Relaxed structures from a DFT study of these cases:
- C on N's site with added H near the interface of Al2O3 on GaN(0001)
- C on N's site near the interface of Al2O3 on GaN(0001)

They can include metastable forms and reference structures, such as a clean host or a free molecule. Learned potentials proposed many of the starting structures, and made any amorphous part.

A periodic cell (Al52CGa75H5N74O79, charge +1, net moment 1 μB), relaxed in r2SCAN:
286
Lattice="11.4785 0 0 -0.4415 11.47 0 -0.3313 -0.3754 23.6772" pbc="T T T"
N 7.864 5.499 0.04
N 0.797 10.089 0.04
N 8.744 2.46 0.111
N 2.528 4.008 0.081
N 10.956 4.787 0.134
N 6.543 0.177 0.231
N 0.34 1.689 0.192
N 4.75 6.267 0.17
N 6.967 8.557 0.153
N 3.908 9.368 0.193
N 1.687 7.065 0.254
N 10.048 7.834 0.297
N 9.159 10.891 0.289
Ga 5.163 1.486 0.673
Ga 2.161 2.197 0.703
Ga 7.358 3.739 0.673
Ga 2.548 10.63 0.745
Ga 8.304 0.736 0.85
Ga 10.478 3.007 0.771
Ga 4.315 4.47 0.75
Ga 1.229 5.246 0.802
Ga 9.578 6.006 0.805
Ga 6.558 6.753 0.769
Ga 3.485 7.576 0.819
Ga 0.346 8.359 0.834
Ga 5.673 9.833 0.824
Ga 10.971 11.339 0.798
Ga 8.688 9.086 0.887
N 5.188 1.446 2.665
N 2.115 2.206 2.675
N 10.507 2.972 2.722
N 7.399 3.73 2.673
N 4.31 4.494 2.713
N 1.233 5.268 2.744
N 6.533 6.79 2.728
N 2.543 10.627 2.712
N 10.961 11.377 2.743
N 8.293 0.697 2.777
N 9.616 6.017 2.757
N 3.441 7.568 2.758
N 0.358 8.334 2.772
N 8.728 9.095 2.812
N 5.652 9.861 2.761
Ga 3.435 0.941 3.341
Ga 5.643 3.219 3.328
Ga 6.513 0.191 3.361
Ga 0.359 1.699 3.359
Ga 8.731 2.489 3.367
Ga 2.553 3.98 3.356
Ga 10.948 4.749 3.378
Ga 7.84 5.5 3.351
Ga 4.766 6.276 3.352
Ga 1.678 7.047 3.39
Ga 10.063 7.805 3.386
Ga 6.957 8.571 3.394
Ga 3.873 9.364 3.366
Ga 0.8 10.114 3.402
Ga 9.186 10.891 3.392
N 6.526 0.189 5.314
N 3.426 0.941 5.307
N 0.353 1.69 5.323
N 8.745 2.474 5.327
N 5.643 3.229 5.292
N 2.542 3.988 5.319
N 10.951 4.744 5.333
N 7.844 5.515 5.303
N 4.764 6.293 5.309
N 1.67 7.046 5.343
N 10.066 7.806 5.346
N 6.966 8.59 5.338
N 3.872 9.366 5.321
N 9.195 10.889 5.343
N 0.789 10.103 5.354
Ga 5.192 1.452 5.938
Ga 7.407 3.737 5.944
Ga 4.316 4.504 5.92
Ga 9.609 6.008 5.936
Ga 6.535 6.798 5.939
Ga 3.442 7.575 5.937
Ga 8.741 9.101 5.945
Ga 5.642 9.878 5.945
Ga -0.079 -0.086 5.995
Ga 8.296 0.686 5.955
Ga 2.107 2.209 5.971
Ga 10.514 2.961 5.974
Ga 1.228 5.264 5.98
Ga 0.352 8.317 5.98
Ga 2.549 10.634 5.971
N 8.307 0.671 7.914
N 5.182 1.457 7.889
N 2.097 2.216 7.939
N 10.525 2.949 7.942
N 7.411 3.734 7.898
N 4.309 4.522 7.871
N 9.597 5.993 7.885
N 6.55 6.821 7.891
N 3.441 7.593 7.885
N 8.754 9.106 7.896
N 5.647 9.897 7.896
N 2.535 10.637 7.932
N -0.056 -0.106 7.966
N 1.215 5.274 7.954
N 0.335 8.306 7.961
Ga 6.524 0.216 8.546
Ga 8.741 2.454 8.534
Ga 5.629 3.242 8.494
Ga 2.563 3.999 8.544
Ga 7.836 5.518 8.544
Ga 4.774 6.31 8.467
Ga 10.018 7.77 8.479
Ga 6.978 8.626 8.504
Ga 3.885 9.383 8.519
Ga 3.43 0.953 8.561
Ga 0.355 1.67 8.627
Ga 10.907 4.747 8.569
Ga 1.705 7.061 8.581
Ga 0.805 10.068 8.621
Ga 9.204 10.88 8.571
N 5.616 3.278 10.422
N 4.806 6.336 10.399
N 9.881 7.672 10.438
N 7.002 8.682 10.445
N 6.511 0.284 10.5
N 3.419 0.998 10.52
N 8.737 2.454 10.475
N 2.576 4.024 10.515
N 7.789 5.515 10.514
N 3.918 9.449 10.464
N 9.246 10.884 10.527
N 0.352 1.635 10.633
N 10.846 4.725 10.555
C 1.721 7.09 10.619
H 10.868 7.825 10.621
N 0.87 10.059 10.621
Ga 7.376 3.708 11.045
Ga 1.158 5.245 11.044
Ga 10.465 2.914 11.149
Ga 4.365 4.581 11.07
Ga 6.536 6.883 11.071
Ga 3.6 7.666 11.066
Ga 8.764 9.135 11.111
Ga 5.683 9.965 11.068
Ga 8.299 0.682 11.178
Ga 5.169 1.555 11.167
Ga 2.118 2.252 11.205
Ga 2.637 10.716 11.183
Ga 9.491 5.944 11.294
Ga -0.501 11.283 11.32
Ga 0.927 8.503 11.746
H 8.356 0.596 12.709
O 6.623 7.398 12.833
O 4.789 1.939 12.942
O 7.307 3.363 12.869
O 4.778 4.791 12.91
O 1.064 5.008 12.872
O 3.928 7.55 12.885
O 9.133 8.94 12.919
O 5.376 10.021 12.885
O 1.833 2.44 13.044
O 10.377 2.982 13.084
O 9.063 6.123 13.148
O -0.184 10.629 13.087
O 2.579 10.799 13.083
O 0.296 7.863 13.347
Al 8.176 7.672 13.68
Al 5.599 3.312 13.75
Al 0.49 3.55 13.809
Al 5.343 8.407 13.82
Al 8.707 2.899 13.894
Al 4.065 6.094 13.906
Al 4.189 10.899 13.945
Al 0.855 6.309 14.041
Al 10.563 9.211 14.16
Al 1.149 11.162 14.338
Al 2.85 2.405 14.523
O 8.634 1.326 14.754
O 2.48 6.179 14.762
O -0.302 5.184 14.864
Al 9.343 5.722 14.946
O 6.992 8.631 14.856
O 5.522 0.49 15.024
O 4.129 3.589 14.995
O 4.281 9.431 14.979
O 0.386 0.811 15.131
O 5.114 6.874 15.055
O 9.655 7.632 15.114
O 3.029 0.738 15.206
O 6.65 2.982 15.226
O 8.962 4.008 15.192
O 9.434 10.262 15.233
O 0.713 9.673 15.281
Al 10.126 0.523 15.382
O 1.374 3.138 15.362
Al 7.014 1.184 15.607
O 7.542 5.947 15.662
Al 7.955 9.653 15.969
Al 6.516 7.325 16.139
Al 7.455 4.221 16.3
Al 4.493 0.847 16.516
Al 2.456 6.505 16.509
Al 0.628 1.981 16.638
O 7.243 11.105 16.573
Al 4.341 3.962 16.727
Al -0.147 5.077 16.668
Al 4.087 9.171 16.67
O 10.325 1.46 16.845
O 0.758 6.536 16.812
O 2.607 8.228 16.843
Al 0.987 9.095 16.916
O 9.738 5.832 16.969
Al 9.62 7.615 17.05
O 7.971 8.276 17.093
O 6.142 1.455 17.22
O 3.803 2.37 17.284
O 5.919 4.529 17.369
O 3.225 5.212 17.417
O 5.337 8.059 17.354
O 0.019 3.562 17.518
O 10.77 8.904 17.45
O 3.977 10.762 17.467
O 8.505 3.828 17.779
Al 9.552 2.463 18.042
Al 7.137 0.382 18.098
O 1.504 1.372 18.099
O 1.561 9.851 18.491
Al 9.057 5.364 18.71
O 8.492 1.194 18.77
Al 3.316 2.327 18.986
O 9.692 7.226 19.011
Al 5.075 7.681 19.073
Al 10.269 9.312 19.136
Al 1.532 -0.02 19.211
Al 5.891 4.644 19.204
O 5.901 10.801 19.262
O -0.63 11.024 19.322
Al 0.313 3.474 19.397
O 2.138 3.673 19.357
O 10.714 4.97 19.437
Al 2.926 5.322 19.38
O 4.645 6.015 19.419
O 1.664 6.643 19.437
O 3.747 8.814 19.428
O 8.677 10.129 19.354
Al 4.087 10.655 19.373
O 10.566 2.203 19.508
O 3.392 0.609 19.603
Al 9.862 0.505 19.689
O 4.813 3.273 19.671
O 7.533 5.213 19.71
Al 1.945 8.445 19.664
Al -0.2 6.671 19.833
O 6.503 8.099 19.941
Al 7.11 9.695 19.875
O 0.114 8.502 20.091
O 1.582 -0.28 21.144
O 6.734 2.088 21.343
O 0.534 3.632 21.315
O 3.04 5.145 21.302
O 3.974 10.624 21.33
O 9.324 0.632 21.419
O 5.803 4.775 21.532
O 2.041 8.644 21.48
O 3.405 2.291 21.551
Al 5.243 2.941 21.562
O 8.964 3.861 21.581
O 10.779 6.316 21.565
O 7.24 9.764 21.643
Al 3.163 0.461 21.684
Al 7.602 5.134 21.656
O 8.021 6.923 21.73
O 4.831 7.645 21.745
O 10.023 9.265 21.741
Al 0.477 9.594 21.773
Al 8.348 2.136 21.901
Al 2.235 3.647 21.869
Al 10.606 4.519 21.934
Al 6.633 8.072 21.893
Al 4.476 5.9 21.986
Al 3.666 9.005 22.018
Al 9.627 7.528 22.149
Al 8.764 10.481 22.149
H -0.012 1.292 22.848
H 6.248 -0.227 22.887
H 1.354 6.718 22.911
N 5.263 2.867 23.65
N 3.095 0.515 23.655

A periodic cell (Al52CGa75H5N74O79, charge +4), relaxed in r2SCAN:
286
Lattice="11.4785 0 0 -0.4415 11.47 0 -0.3313 -0.3754 23.6772" pbc="T T T"
N 2.539 4.003 0.044
N 7.884 5.504 0.044
N 0.811 10.092 0.046
N 8.761 2.47 0.112
N 6.559 0.179 0.226
N 0.351 1.697 0.186
N 10.972 4.79 0.176
N 4.771 6.272 0.196
N 6.983 8.56 0.152
N 3.927 9.363 0.214
N 1.704 7.065 0.26
N 10.069 7.839 0.275
N 9.179 10.907 0.263
Ga 5.182 1.487 0.663
Ga 2.174 2.2 0.683
Ga 7.374 3.748 0.68
Ga 4.326 4.466 0.735
Ga 2.564 10.633 0.741
Ga 8.318 0.739 0.838
Ga 10.49 3.005 0.786
Ga 1.26 5.245 0.804
Ga 9.587 6.023 0.814
Ga 6.581 6.76 0.779
Ga 3.498 7.575 0.833
Ga 0.36 8.36 0.832
Ga 5.696 9.838 0.823
Ga 10.983 11.348 0.789
Ga 8.707 9.101 0.864
N 5.203 1.458 2.654
N 2.124 2.216 2.66
N 10.513 2.986 2.732
N 7.411 3.748 2.678
N 4.322 4.497 2.702
N 6.552 6.799 2.739
N 2.556 10.637 2.707
N 10.964 11.393 2.735
N 8.303 0.708 2.769
N 1.247 5.277 2.756
N 9.623 6.034 2.759
N 3.451 7.57 2.777
N 0.368 8.339 2.779
N 8.738 9.107 2.794
N 5.671 9.868 2.76
Ga 6.524 0.2 3.343
Ga 3.45 0.956 3.313
Ga 0.367 1.715 3.343
Ga 5.656 3.229 3.317
Ga 2.57 3.983 3.336
Ga 4.787 6.274 3.337
Ga 3.893 9.376 3.341
Ga 8.735 2.498 3.358
Ga 10.949 4.767 3.366
Ga 7.857 5.513 3.363
Ga 1.687 7.056 3.388
Ga 10.061 7.82 3.372
Ga 6.975 8.582 3.392
Ga 0.807 10.134 3.372
Ga 9.189 10.899 3.377
N 6.527 0.198 5.3
N 3.441 0.958 5.282
N 0.353 1.724 5.316
N 8.741 2.491 5.324
N 5.655 3.248 5.289
N 2.56 3.994 5.309
N 10.94 4.776 5.335
N 7.87 5.539 5.328
N 4.787 6.293 5.308
N 10.056 7.826 5.335
N 6.976 8.6 5.347
N 3.89 9.377 5.304
N 0.788 10.14 5.332
N 9.184 10.895 5.337
N 1.675 7.059 5.393
Ga 11.38 -0.051 5.948
Ga 8.289 0.702 5.927
Ga 5.206 1.468 5.91
Ga 2.121 2.214 5.935
Ga 10.501 2.995 5.948
Ga 7.413 3.763 5.938
Ga 4.329 4.511 5.913
Ga 1.224 5.23 5.919
Ga 6.552 6.811 5.945
Ga 3.492 7.59 5.872
Ga 0.316 8.369 5.909
Ga 5.657 9.893 5.931
Ga 2.566 10.649 5.908
Ga 9.622 6.051 5.976
Ga 8.743 9.11 5.959
N -0.098 -0.056 7.933
N 8.282 0.694 7.892
N 5.196 1.475 7.867
N 2.114 2.223 7.914
N 10.503 3.016 7.926
N 7.415 3.779 7.902
N 4.312 4.53 7.879
N 6.549 6.832 7.911
N 3.466 7.591 7.888
N 0.333 8.354 7.929
N 8.761 9.103 7.929
N 5.646 9.899 7.896
N 2.556 10.641 7.863
N 1.219 5.257 7.968
N 9.631 6.071 7.957
Ga 1.679 7.068 8.097
Ga 6.513 0.221 8.528
Ga 3.453 0.938 8.494
Ga 0.34 1.742 8.507
Ga 8.722 2.475 8.499
Ga 5.644 3.252 8.477
Ga 2.583 3.991 8.545
Ga 4.794 6.297 8.478
Ga 6.975 8.632 8.514
Ga 3.884 9.398 8.485
Ga 0.813 10.14 8.491
Ga 9.151 10.895 8.52
Ga 10.907 4.789 8.613
Ga 7.862 5.557 8.561
Ga 10.061 7.838 8.623
N 8.688 2.455 10.437
N 5.627 3.269 10.423
N 4.771 6.325 10.438
N 3.847 9.372 10.445
N 0.812 10.185 10.448
N 6.466 0.251 10.498
N 3.459 0.882 10.451
N 0.325 1.76 10.538
N 2.614 3.917 10.524
N 7.847 5.571 10.546
N 6.941 8.674 10.467
N 9.152 10.899 10.512
N 10.864 4.769 10.613
N 10.045 7.862 10.611
Ga -0.129 -0.029 10.908
Ga 2.17 2.123 11.05
Ga 7.388 3.752 11.017
Ga 3.493 7.607 10.972
Ga 5.15 1.534 11.107
Ga 10.376 2.962 11.114
Ga 4.37 4.549 11.056
Ga 6.523 6.873 11.078
Ga 5.613 9.939 11.069
Ga 2.563 10.621 11.143
Ga 8.231 0.707 11.187
Ga 8.653 9.147 11.184
Ga 1.169 4.886 11.322
Ga 9.571 6.076 11.331
C 1.725 6.778 11.531
Ga -0.051 8.851 11.472
O 0.949 7.43 12.278
H 8.222 0.573 12.719
O 7.273 3.342 12.83
O 2.004 1.752 12.882
O 4.696 1.999 12.931
O 4.78 4.79 12.916
O 6.542 7.305 12.876
O 5.33 9.952 12.896
O 10.242 2.632 13.003
O 0.976 4.09 12.986
O 3.789 7.523 13.016
O 8.957 8.891 13.013
O -0.18 9.99 12.956
O 2.576 10.556 13.046
O 9.165 6.123 13.192
H 3.08 8.053 13.422
Al 0.463 2.329 13.609
Al 5.643 3.341 13.732
Al 8.106 7.52 13.771
Al 8.646 2.876 13.891
Al 5.432 8.396 13.899
Al 4.104 5.958 14.035
Al 4.138 10.795 13.997
Al 3.261 2.037 14.143
Al 1.116 10.897 14.172
Al 10.335 9.215 14.336
O 0.16 0.69 14.359
Al 1.238 4.636 14.592
O 8.562 1.341 14.828
O 2.523 5.813 14.865
O 6.973 8.597 14.894
O 5.422 0.545 14.979
O 4.122 3.455 14.967
Al 9.55 5.729 14.981
O 4.328 9.373 15.018
O 2.995 0.526 15.13
O 8.987 4.049 15.107
O 5.102 6.846 15.101
O 1.369 2.9 15.164
O 6.671 3.007 15.192
O 9.68 7.68 15.159
Al 10.106 0.586 15.274
O -0.193 5.262 15.265
O 0.568 9.566 15.28
O 9.333 10.343 15.313
Al 6.93 1.191 15.611
O 7.56 6.005 15.563
Al 7.86 9.671 16.012
Al 7.496 4.276 16.225
Al 6.506 7.298 16.205
O 7.046 11.073 16.538
Al 4.434 0.814 16.561
O 10.589 1.634 16.612
Al 2.422 6.5 16.561
Al 4.323 3.905 16.722
O 2.638 8.217 16.683
Al 4.097 9.152 16.726
Al 0.838 2.193 16.788
Al 0.902 8.861 16.927
O 9.628 5.923 17.013
Al -0.181 5.319 17.08
O 0.744 6.822 17.083
O 7.895 8.298 17.133
O 6.083 1.487 17.215
Al 9.54 7.69 17.151
O 3.734 2.342 17.312
O 5.923 4.537 17.306
O 3.179 5.164 17.43
O 5.324 8.022 17.389
O 0.431 3.738 17.523
O 10.664 8.993 17.483
O 4 10.744 17.491
O 8.563 3.826 17.7
Al 9.569 2.42 17.877
Al 7.084 0.391 18.078
O 1.535 1.311 18.11
O 8.583 1.118 18.539
O 1.549 9.751 18.451
Al 9.023 5.388 18.719
Al 3.414 2.309 19.089
O 9.667 7.266 19.071
Al 5.09 7.666 19.116
Al 1.574 -0.095 19.19
Al 5.911 4.636 19.16
O 10.816 5.065 19.172
Al 10.274 9.344 19.201
O 10.58 2.262 19.338
O 5.92 10.836 19.291
O -0.605 11.048 19.343
Al 0.37 3.507 19.405
Al 2.962 5.307 19.434
O 4.672 5.988 19.395
O 3.759 8.803 19.416
O 8.685 10.169 19.377
Al 4.123 10.631 19.418
O 2.21 3.626 19.481
O 1.71 6.621 19.514
Al 9.884 0.533 19.644
O 3.428 0.565 19.598
O 4.891 3.254 19.655
O 7.535 5.194 19.687
Al 1.969 8.427 19.693
Al -0.177 6.706 19.84
O 6.525 8.118 19.945
Al 7.125 9.716 19.891
O 0.139 8.498 20.106
O 1.625 -0.313 21.13
O 6.772 2.088 21.319
O 0.504 3.67 21.282
O 3.085 5.142 21.327
O 4.007 10.598 21.346
O 9.347 0.676 21.367
O 3.445 2.271 21.509
O 5.826 4.773 21.549
O 10.746 6.266 21.516
O 2.063 8.63 21.503
Al 5.289 2.944 21.585
O 8.991 3.875 21.563
Al 3.192 0.439 21.691
Al 7.611 5.138 21.68
O 8.023 6.919 21.721
O 4.849 7.635 21.733
O 10.037 9.27 21.712
O 7.257 9.779 21.653
Al 2.25 3.637 21.816
Al 0.505 9.589 21.79
Al 8.37 2.152 21.909
Al 6.65 8.083 21.897
Al 10.608 4.514 22.012
Al 4.508 5.895 22.023
Al 3.685 8.988 22.046
Al 9.631 7.526 22.124
Al 8.788 10.509 22.119
H -0.014 1.301 22.842
H 6.265 -0.233 22.882
H 1.39 6.72 22.916
N 3.112 0.516 23.649
N 5.285 2.868 23.642

A periodic cell (Al52CGa75H5N74O79, charge +4), relaxed in r2SCAN:
286
Lattice="11.4785 0 0 -0.4415 11.47 0 -0.3313 -0.3754 23.6772" pbc="T T T"
N 2.534 3.997 0.032
N 0.8 10.088 0.046
N 8.759 2.468 0.113
N 7.883 5.503 0.051
N 6.556 0.179 0.224
N 0.347 1.693 0.184
N 10.967 4.786 0.18
N 4.765 6.271 0.201
N 6.98 8.56 0.151
N 3.924 9.365 0.215
N 1.701 7.063 0.257
N 10.063 7.839 0.275
N 9.172 10.906 0.256
Ga 5.178 1.483 0.661
Ga 2.17 2.198 0.678
Ga 7.372 3.747 0.678
Ga 4.318 4.465 0.729
Ga 2.557 10.631 0.736
Ga 8.314 0.738 0.836
Ga 10.488 3.001 0.785
Ga 1.258 5.242 0.795
Ga 9.586 6.022 0.814
Ga 6.577 6.76 0.776
Ga 3.494 7.577 0.831
Ga 0.356 8.355 0.829
Ga 5.694 9.838 0.821
Ga 10.975 11.346 0.783
Ga 8.703 9.101 0.862
N 5.207 1.456 2.652
N 2.127 2.215 2.658
N 10.518 2.985 2.731
N 7.415 3.748 2.675
N 4.324 4.497 2.698
N 1.251 5.277 2.75
N 6.555 6.801 2.736
N 2.558 10.637 2.703
N 10.967 11.392 2.732
N 8.307 0.707 2.767
N 9.628 6.035 2.759
N 3.453 7.572 2.775
N 0.372 8.339 2.777
N 8.742 9.109 2.792
N 5.674 9.869 2.757
Ga 6.528 0.2 3.341
Ga 3.454 0.954 3.308
Ga 0.372 1.712 3.337
Ga 5.66 3.229 3.309
Ga 2.574 3.984 3.33
Ga 4.791 6.277 3.328
Ga 3.896 9.377 3.336
Ga 8.738 2.498 3.35
Ga 10.955 4.768 3.359
Ga 7.86 5.515 3.356
Ga 1.691 7.057 3.384
Ga 10.066 7.822 3.366
Ga 6.978 8.583 3.388
Ga 0.811 10.134 3.369
Ga 9.194 10.899 3.374
N 6.539 0.2 5.298
N 3.453 0.956 5.279
N 0.364 1.722 5.313
N 8.752 2.493 5.314
N 5.667 3.249 5.281
N 2.571 3.997 5.304
N 10.952 4.779 5.33
N 7.88 5.542 5.319
N 4.797 6.299 5.296
N 10.069 7.831 5.329
N 6.986 8.604 5.342
N 3.901 9.381 5.298
N 0.801 10.14 5.332
N 9.198 10.898 5.337
N 1.686 7.061 5.391
Ga -0.083 -0.053 5.947
Ga 8.301 0.706 5.917
Ga 5.218 1.472 5.904
Ga 2.135 2.213 5.919
Ga 10.511 2.995 5.932
Ga 7.427 3.766 5.927
Ga 4.345 4.518 5.897
Ga 1.236 5.236 5.911
Ga 6.561 6.814 5.936
Ga 3.505 7.595 5.869
Ga 0.329 8.37 5.909
Ga 5.666 9.893 5.928
Ga 2.579 10.648 5.91
Ga 9.632 6.057 5.963
Ga 8.755 9.11 5.951
N -0.074 -0.056 7.944
N 8.303 0.703 7.883
N 5.215 1.483 7.864
N 2.136 2.222 7.9
N 10.518 3.017 7.911
N 7.44 3.784 7.89
N 4.338 4.542 7.857
N 9.647 6.083 7.942
N 6.566 6.836 7.897
N 3.484 7.6 7.877
N 0.354 8.355 7.933
N 8.783 9.105 7.919
N 5.66 9.901 7.893
N 2.576 10.639 7.867
N 1.236 5.259 7.974
Ga 1.706 7.073 8.098
Ga 6.534 0.223 8.512
Ga 3.474 0.936 8.484
Ga 0.362 1.754 8.482
Ga 8.741 2.481 8.495
Ga 5.667 3.267 8.462
Ga 2.621 3.989 8.506
Ga 7.879 5.565 8.548
Ga 4.808 6.312 8.48
Ga 6.996 8.633 8.501
Ga 3.901 9.393 8.507
Ga 0.841 10.133 8.503
Ga 9.162 10.895 8.501
Ga 10.905 4.792 8.581
Ga 10.082 7.844 8.628
N 3.481 0.895 10.448
N 8.728 2.473 10.439
N 5.657 3.294 10.403
N 4.804 6.34 10.416
N 6.976 8.678 10.449
N 6.509 0.266 10.479
N 0.354 1.774 10.53
N 2.644 3.923 10.489
N 7.885 5.578 10.525
N 3.887 9.406 10.463
N 0.84 10.188 10.477
N 9.172 10.907 10.496
N 10.869 4.776 10.595
N 10.073 7.875 10.615
Ga -0.106 -0.019 10.823
Ga 2.191 2.132 11.011
Ga 7.418 3.771 11.009
Ga 4.403 4.579 11.05
Ga 5.66 9.95 11.043
Ga 5.194 1.55 11.062
Ga 10.417 2.977 11.117
Ga 1.206 5.037 11.05
Ga 6.553 6.87 11.059
Ga 3.607 7.658 11.139
Ga 8.266 0.724 11.169
Ga 8.68 9.154 11.177
Ga 2.596 10.637 11.165
Ga 9.587 6.095 11.337
C 1.782 6.879 11.391
Ga -0.027 8.851 11.523
O 0.995 7.405 12.226
H 8.287 0.616 12.701
O 7.294 3.395 12.828
H 1.98 3.736 12.822
O 6.627 7.268 12.847
O 2.041 2.001 12.922
O 4.778 2.01 12.86
O 1.266 4.402 12.91
O 4.693 4.765 12.935
O 5.433 9.919 12.876
O 10.329 2.715 13.035
O 3.929 7.514 12.97
O 8.999 8.932 13.009
O -0.08 9.898 13.046
O 2.634 10.764 13.099
O 9.189 6.133 13.2
Al 0.428 2.184 13.726
Al 5.63 3.386 13.714
Al 8.145 7.561 13.744
Al 5.4 8.282 13.839
Al 8.645 2.887 13.9
Al 4.245 10.674 13.937
Al 4.03 6.06 13.965
Al 3.451 1.843 14.116
Al 1.145 10.846 14.291
O 0.109 0.591 14.361
Al 10.357 9.201 14.392
Al 1.198 4.697 14.65
O 8.505 1.321 14.796
O 5.207 0.602 14.922
O 2.536 5.788 14.936
O 6.965 8.544 14.866
O 4.101 3.316 14.985
Al 9.488 5.734 15.013
O 4.403 9.352 15.03
O 8.983 4.029 15.138
O 5.105 6.781 15.098
O 1.137 2.982 15.158
O 6.653 2.998 15.163
O 9.64 7.683 15.177
O 2.763 0.613 15.282
Al 10.035 0.552 15.292
O -0.239 5.337 15.255
O 9.299 10.314 15.349
O 0.552 9.551 15.379
Al 6.815 1.184 15.551
O 7.559 5.965 15.616
Al 7.798 9.645 15.985
Al 7.463 4.247 16.243
Al 6.48 7.267 16.183
O 6.923 11.049 16.439
Al 4.27 0.813 16.602
O 10.536 1.629 16.591
Al 2.442 6.498 16.596
Al 4.273 3.868 16.718
O 2.636 8.215 16.717
Al 4.099 9.136 16.717
Al 0.792 2.186 16.791
O 9.615 5.929 17.049
Al 0.892 8.826 16.993
Al -0.198 5.326 17.089
O 0.754 6.806 17.118
O 7.854 8.304 17.139
O 5.988 1.459 17.16
Al 9.495 7.697 17.181
O 5.884 4.487 17.305
O 3.66 2.349 17.395
O 5.307 7.993 17.389
O 0.404 3.738 17.538
O 3.162 5.143 17.472
O 10.647 8.962 17.534
O 3.944 10.724 17.485
O 8.525 3.818 17.715
Al 9.516 2.401 17.863
Al 7.014 0.365 18.008
O 1.431 1.277 18.115
O 8.532 1.069 18.471
O 1.532 9.735 18.497
Al 9.004 5.377 18.739
Al 5.896 4.63 19.147
O 9.637 7.26 19.115
Al 5.078 7.652 19.117
Al 1.527 -0.105 19.204
Al 3.43 2.32 19.186
O 10.788 5.049 19.201
O 10.514 2.245 19.328
Al 10.236 9.311 19.252
O 5.878 10.826 19.255
Al 0.332 3.475 19.409
Al 2.943 5.298 19.442
O 4.662 5.976 19.41
O 3.746 8.783 19.434
O 8.646 10.157 19.372
Al 4.079 10.613 19.408
O -0.645 11.018 19.388
O 2.183 3.612 19.525
O 1.693 6.607 19.541
Al 9.831 0.505 19.62
O 3.392 0.553 19.592
O 4.908 3.251 19.691
O 7.51 5.19 19.695
Al 1.957 8.409 19.723
Al -0.193 6.689 19.86
O 6.507 8.116 19.949
Al 7.083 9.724 19.889
O 0.126 8.476 20.141
O 1.605 -0.317 21.145
O 6.761 2.073 21.334
O 0.47 3.633 21.29
O 3.074 5.136 21.336
O 3.993 10.595 21.34
O 9.313 0.668 21.351
O 3.433 2.259 21.48
O 10.734 6.253 21.536
O 2.055 8.627 21.524
Al 5.295 2.947 21.602
O 8.972 3.872 21.567
O 5.818 4.772 21.58
Al 3.176 0.426 21.69
Al 7.596 5.137 21.686
O 8.008 6.917 21.725
O 4.84 7.631 21.743
O 10.003 9.265 21.7
O 7.221 9.788 21.652
Al 2.227 3.628 21.795
Al 0.49 9.582 21.793
Al 8.362 2.146 21.91
Al 6.637 8.082 21.895
Al 10.59 4.502 22.016
Al 4.497 5.892 22.027
Al 3.681 8.986 22.047
Al 9.617 7.519 22.124
Al 8.761 10.507 22.111
H -0.016 1.299 22.839
H 6.264 -0.232 22.88
H 1.388 6.721 22.914
N 3.107 0.515 23.646
N 5.277 2.864 23.645
